Computed values

Q: What does PBE0 give for Cu<sub>3</sub>In<sub>2</sub>GaSe<sub>6</sub> (space group P-4m2, No. 115) (-1% biaxial strain in the (001) plane)?
A: The calculated band gap is 1.51 eV.

Q: What does PBE+D3(BJ) give for ZrSSe (space group P-3m1, No. 164)?
A: The unit-cell edge length a is 3.683 Å, the c lattice constant is 11.77 Å, the mass per unit volume is 4.859 g/cm³ and the average nearest-neighbor distance ⟨d<sub>NN</sub>⟩ is 2.621 Å.

Q: What does vdW-DF2 give for PbO (space group P4/nmm) (on the lattice of SnO) (remark: doubtful: it relaxed to a cell whose proportions differ from the given one's by over 8%)?
A: The maximum zone-centre vibrational frequency of the computational cell is 425.9 1/cm.

Task: estimate the MACE-MPA-0 (machine-learned potential) result for In<sub>3</sub>AlGa<sub>2</sub>N<sub>6</sub> (space group P31m, No. 157) (+3% uniaxial strain along [0001]).
Answer: strain energy per atom 9.950 meV/atom and axial stress under uniaxial loading (tensile positive) 7.821 GPa

Task: estimate the GGA-PBE result for Pb<sub>2</sub>HfSnO<sub>6</sub> (space group P4/mmm, No. 123) (at 5 GPa).
Answer: lowest optical-branch frequency at the BZ center (negative for an imaginary mode) -100.8 1/cm

Task: estimate the PBE+U result for YAgCr<sub>2</sub>O<sub>6</sub> (space group Pmn2<sub>1</sub>, No. 31).
Answer: unit-cell edge length a 7.571 Å, unit-cell edge length b 5.534 Å and c lattice constant 5.338 Å

Q: What does GGA-PBEsol give for Sr<sub>3</sub>Zr<sub>3</sub>Co<sub>2</sub>Ni<sub>2</sub> (space group Cm, No. 8) (+1% biaxial strain in the (100) plane)?
A: The cell volume per atom is 23.1 A^3/atom.

Q: What does PBE+D4 give for zinc-blende ZnS (space group F-43m) (remark: doubtful: it includes the strain energy of another functional's geometry)?
A: The ΔH<sub>f</sub> is -0.95 eV/atom.
Measurements on it find a formation enthalpy of -205.98 kJ/mol (298 K, more stable of two crystalline forms).

Q: What does PET-MAD-S 1.6 (machine-learned potential) give for In2GaAl2Sb5 (space group R3m)?
A: The cell volume per atom is 31.5 A^3/atom.

Task: estimate the GGA-PBE result for TiRuO<sub>4</sub> (space group P-42<sub>1</sub>m, No. 113) (-0.5% uniaxial strain along [001]).
Answer: lowest optical-branch frequency at the BZ center (negative for an imaginary mode) 102.7 1/cm

Task: estimate the PBE+D3 result for a 2D slab of In<sub>3</sub>GaTe<sub>2</sub>Se<sub>2</sub> (+2% uniaxial strain in its plane, at right angles to a shortest lattice vector, other dimensions held).
Answer: electron effective mass m* 0.18 m₀

Task: estimate the PET-OMat-S (machine-learned potential) result for BaAl<sub>4</sub> (space group I4/mmm, No. 139) (+0.75% uniaxial strain along [001]).
Answer: cell volume per atom 23.8 A^3/atom